Simulation summary

When pseudowollastonite-type GeO3Sr is calculated with G0W0 from r2SCAN (with r2SCAN's spin-orbit coupling added), the calculated direct QP gap (G₀W₀+SOC) is 6.49 eV and the calculated energy of the minimum direct gap above E_g in G₀W₀ with SO coupling is 0.06 eV.